formula	symmetry	case	method	remark	VBM depth below vacuum [eV]
magnesium boronitride (110)	P4/mmm, No. 123	thickness t = 8.7 Å	DFT-LDA	-	4.1
Sn4TiS8Se2	C2/m, No. 12	two-dimensional structure, 2 ML	HSE06+D3(BJ)	-	6.6
TlAg2AsS4 (010)	I222, No. 23	thickness t = 13.6 Å	r²SCAN	doubtful: the cells may differ in a second way, such as a distortion that only some of them made, so their differences needn't come from the stated change	5.5
h-BN	P63/mmc	sheet, 1 layer	HSEsol	-	6.6
NiRb2H4	-	(100)-oriented slab, ~9 Å thick, indexed on the ordered crystal's axes	HSE12	-	4.9
CuZn2P2O8	P-1	(001) surface, 6.1 Å film	BEEF-vdW	-	7.6
ZnCd2Se3 (11-20)	P3m1, No. 156	thickness t = 10.5 Å	r²SCAN	-	5.9
Cs2RuO2Cl4	I4/mmm	(100) surface, 10.9 Å film	HSE	-	7.5